Q: What does PBEsol give for YNiSn2 (space group Cmcm, orthorhombic)?
A: The N(E) within ~0.2 eV of EF is 0.425 states/eV per atom.

Q: What does r²SCAN give for Al3B4P5As2 (space group Imm2) (+0.75% biaxial strain in the (010) plane)?
A: The strain-induced change in total energy is 1.535 meV/atom and the ⟨σ∥⟩ (tension positive) is 2.143 GPa.

Q: What does PBEsol+DMFT give for NaCuMnSe2 (space group Cm) (-0.8% biaxial strain in the (001) plane)?
A: The maximum long-time d-shell magnetic moment in the paramagnetic phase is 4.741 Bohr magnetons and the largest equal-time local magnetic moment of any d shell is 4.768 Bohr magnetons.

Task: estimate the MVS result for RbAu2PSe4 (space group I222, orthorhombic) (+0.75% biaxial strain in the (001) plane).
Answer: mh* (harmonic average over directions) 0.671 m_0